Within r²SCAN+U shifted to the HSE06 gap, Ba3YFe2O9 [P3m1] is found to have a refractive index at long wavelengths of 2.64, an electronic permittivity of 6.99, a refractive index at 589 nm of 2.20, a birefringence at long wavelengths of 0.068, a birefringence at 589 nm of 0.094 and an onset of direct absorption at 1 per μm of 1.38 eV.